{"compound": "L12 AlFe3", "space_group": "Pm-3m", "method": "DFT (r2SCAN)", "magnetization [T]": 1.74, "DOS spin polarization at E_F [%]": -47, "lab value": "AlFe3 (Fm-3m): saturation magnetisation = 1.1 T (293 K)"}
{"compound": "C10H12Br4Cl2CuN2O", "space_group": "P-1", "method": "r2SCAN+rVV10", "magnetization [T]": 0.027}
{"compound": "Np2CrRb2S6", "space_group": "C2/m", "method": "r2SCAN+rVV10", "magnetization [T]": 0.38, "DOS spin polarization at E_F [%]": 100}
{"compound": "PuNpLi2F8", "space_group": "I-4", "method": "r2SCAN+U", "magnetization [T]": 0.073}